Calculated properties

[PBE+D3(BJ)] Hf2S8SnTi (space group P2/m, monoclinic), 2D sheet, 2 layers: computed minimum direct band gap = 0.658 eV
[SevenNet-l3i5 (machine-learned potential)] Ca3Cd2La3 (space group R-3m, rhombohedral): V/N = 33.3 Å^3/atom